DFT results

- delafossite ScCuO2 (R-3m): PET-OMAD-S (machine-learned potential) shear modulus (Hill average) 32.51 GPa, Young's modulus (Hill average) 90.64 GPa, elastic constant C11 202.5 GPa, elastic constant C12 77.55 GPa, elastic constant C13 102.9 GPa, elastic constant C33 378.8 GPa